r²SCAN run on C (#227) finished: mass density = 3.54 g/cm^3, formation energy ΔEcp relative to the most competing phases = 113 meV atom⁻¹, energy of cohesion = 7.50 eV/atom; vs measured: density 3.52 g/cm³ (diamond, natural), cohesive energy 7.39 eV per atom (diamond, heat of sublimation)
MS2 run on Ca3LaRh4 (#166) finished: mass density = 6.91 g/cm^3, electronic density of states at the Fermi level N(EF) = 0.47 per eV per atom
r²SCAN run on SrAg2Si2 (#139) finished: mass density = 5.91 g/cm^3, formation energy ΔEcp relative to the most competing phases = 9 meV atom⁻¹, energy of cohesion = 3.68 eV/atom, electronic density of states at the Fermi level N(EF) = 0.28 per eV per atom; vs measured: density 5.94 g/cm³ (ThCr2Si2 type, X-ray density, X-ray diffraction)
r²SCAN run on Mo3Tc2Si3 (#87) finished: mass density = 8.52 g/cm^3, energy of cohesion = 5.83 eV/atom, electronic density of states at the Fermi level N(EF) = 0.796 per eV per atom
r²SCAN+rVV10 run on Tl2HgS4 (#19) finished: mass density = 6.84 g/cm^3, formation energy ΔEcp relative to the most competing phases = 35 meV atom⁻¹, energy of cohesion = 2.77 eV/atom
r²SCAN run on FePd6 (#12) finished: mass density = 11.26 g/cm^3, formation energy ΔEcp relative to the most competing phases = 10 meV atom⁻¹, energy of cohesion = 4.29 eV/atom, electronic density of states at the Fermi level N(EF) = 0.74 per eV per atom
r²SCAN+U run on CmVO4 (#14) finished: mass density = 7.59 g/cm^3, formation energy ΔEcp relative to the most competing phases = 43 meV atom⁻¹
r²SCAN+rVV10 run on KIrTe2 (#166) finished: mass density = 7.29 g/cm^3, energy of cohesion = 3.97 eV/atom
r²SCAN run on Mg2Al7O (#166) finished: mass density = 2.75 g/cm^3, formation energy ΔEcp relative to the most competing phases = 98 meV atom⁻¹, energy of cohesion = 3.64 eV/atom, electronic density of states at the Fermi level N(EF) = 0.29 per eV per atom
r²SCAN run on WRe8C (#187) finished: mass density = 20.11 g/cm^3, formation energy ΔEcp relative to the most competing phases = 79 meV atom⁻¹, energy of cohesion = 7.55 eV/atom, electronic density of states at the Fermi level N(EF) = 0.63 per eV per atom
r²SCAN+D4 run on As2Te2Se (P21/c) finished: mass density = 5.45 g/cm^3, formation energy ΔEcp relative to the most competing phases = 27 meV atom⁻¹
GGA-PBEsol run on BaPt3Si (#99) finished: mass density = 13.01 g/cm^3, formation energy ΔEcp relative to the most competing phases = 8 meV atom⁻¹, electronic density of states at the Fermi level N(EF) = 0.16 per eV per atom